Computed values

crystal	system	functional	remark	result
fluorinated In2O3(111) surface of the bixbyite phase at a F coverage of 3.4 nm⁻²	ligand transfer F* + AlCl(CH3)2 → Cl* + AlF(CH3)2, which hands Cl to a top In atom (originally bonded to 3 O and 3 F), simulation cell with a 1.78 nm² cross-section parallel to the surface	RPBE//r2SCAN+rVV10	not checked against measurements	ΔE (separated reactants → separated products) -0.39 eV; reaction energy from the separated reactants to the adsorbed products, before desorption -1.26 eV; reaction energy of the product desorption step 0.87 eV
a-InGaZnO4 functionalized with OH at 6.9 groups/nm²	surface O atom (bonded to Ga and In, and to Zr of the adsorbate; 0.5 Å below the adsorbate-free surface's top heavy atom) beside the adsorbed product of the step O-H* + O-Zr(C5H5)(NMe2)2* → (O)2Zr(C5H5)(NMe2)* + HNMe2 (earlier: ZrCp(NMe2)3 binds at O-H and loses NMe2 as HNMe2), 0.86 nm⁻² coverage	r2SCAN on r2SCAN+rVV10 geometries	one small patch, and a learned potential made the glass; the surface is metastable, as it has a lower form; the product may have lower forms	atoms-in-molecules (AIM) charge on O in the ground state -1.28 e; atoms-in-molecules (AIM) charge on O with the core vacancy present and its charge counted -0.79 e
substitutionally Si-doped Zn2SnO4 (P4122) (6.25% of Zn sites, 1.5×10²¹ cm⁻³)	neutral impurity under periodic boundary conditions, site surrounded by 4 O, site-symmetry group 2, cell held at the undoped r2SCAN lattice, without spin-orbit coupling	HSE06 on r2SCAN geometries	not checked against measurements; another form is close in energy, and other methods may prefer it	electron Fermi energy referenced to the conduction band edge 2.011 eV
adsorbate-free Pt (111) facet	I atom (bonded to 3 Pt of the surface; one of 2 alike) of reacted SiH2I2 (split into SiH (on Pt), H (on Pt) and 2 × I (on Pt)), 0.94 nm⁻² coverage	r2SCAN+rVV10	other products may be lower	closest I–Pt contact distance to the surface 2.69 Å; max. I-Pt bond length (adsorbate-substrate) 2.70 Å; height h above the top non-H atom of the adsorbate-free slab 2.1 Å